Calculated properties

r²SCAN gives a Ga atom (bonded to 4 O; 3.80 Å from the defect) at interstitial H (charge -1; as H on metal; nearest metals Ga at 1.5 Å, Ga at 2.6 Å, Ga at 3.4 Å, Ga at 3.4 Å and Ga at 3.5 Å) in amorphous Ga2O3 (remark: such values missed their lab check; a learned potential made the glass; usually not the lowest form at this charge) a nuclear quadrupole coupling constant C_Q of ⁷¹Ga of 10.5 MHz and a quadrupolar asymmetry parameter η_Q of 0.10.